Within transition-state theory on PBE0-D3(BJ) on r²SCAN+rVV10 geometries, one N2 molecule in amorphous InGaZnO4 (remark: not checked against measurements; a learned potential made the glass; uncertain by an order of magnitude or more; a real film may be far more permeable; in some cells the gas reacts beyond the saddle, or the gas is partly an ion, which semilocal DFT favours, or a lower path may be missing, or what the saddle joins is unconfirmed, or the barrier is only a lower bound for its path, or one of the path's saddles is unconfirmed, so the barrier may be too low) is found to have a log10 of the permeation coefficient in mol/(m·s·Pa) (low-pressure limit, 25 °C, median of 5 cells) of -86.5, a log10 of the permeation coefficient in mol/(m·s·Pa) (low-pressure limit, 200 °C, median of 5 cells) of -60.4 and a log10 of the permeation coefficient in mol/(m·s·Pa) (low-pressure limit, 400 °C, median of 5 cells) of -47.2.

Within transition-state theory on r²SCAN+rVV10, one H2O molecule in Nb2O5 (amorphous) (at the bottleneck in one periodic cell, closest contact 1.65 Å between H of the gas and O of the glass, opening centred 2.38 Å from the nearest atom of the undisturbed structure) (remark: not checked against measurements; a learned potential made the glass; bonds of the glass change; for the intact gas, which may also react with the glass; a lower path may be missing; uncertain by an order of magnitude or more; a real film may be far more permeable) is found to have a log10 of that cell's dilute-gas permeability in mol/(m s Pa) at 200 °C of -12.2 and a log10 of that cell's dilute-gas permeability in mol/(m s Pa) at 400 °C of -13.2.

Within transition-state theory on r²SCAN+rVV10, one HCl molecule in GeSe2 (amorphous) (at the bottleneck in one periodic cell, closest contact 2.20 Å between H of the gas and Se of the glass, opening centred 1.69 Å from the nearest atom of the undisturbed structure) (remark: not checked against measurements; a learned potential made the glass; may hold only below about 10^4 Pa; the gas only turns or shifts at the saddle; the barrier is only a lower bound for its path; a lower path may be missing; the top is approximate, as no saddle converged; uncertain by an order of magnitude or more; a real film may be far more permeable) is found to have a log10 of that cell's dilute-gas permeability in mol/(m s Pa) at 25 °C of -28.5.

One NO molecule in TiSi2O6 (amorphous) (at one cell's bottleneck, in a ring of 3 Ti, 3 Si and 6 O atoms, centred 2.16 Å from the nearest atom of the undisturbed glass, closest contact N to O 2.32 Å) was studied in transition-state theory on r²SCAN+rVV10 (remark: not checked against measurements; a learned potential made the glass; the search can miss sites where the gas takes an electron or reacts; may hold only below about 10^5 Pa; uncertain by an order of magnitude or more; a real film may be far more permeable), where its log10 of that cell's dilute-gas permeability in mol/(m s Pa) at 25 °C equals -28.1.

Within transition-state theory on r²SCAN on r²SCAN+rVV10 geometries, one H2O molecule in GeO2 (amorphous) (remark: not checked against measurements; a learned potential made the glass; uncertain by an order of magnitude or more; a real film may be far more permeable; in some cells what the saddle joins is unconfirmed, or one of the path's saddles is unconfirmed, so the barrier may be too low, or a lower path may be missing, or the gas only turns or shifts at the saddle) is found to have a log10 of the permeation coefficient in mol/(m·s·Pa) (low-pressure limit, 200 °C, median of 5 cells) of -16.6 and a log10 of the permeation coefficient in mol/(m·s·Pa) (low-pressure limit, 400 °C, median of 5 cells) of -16.1.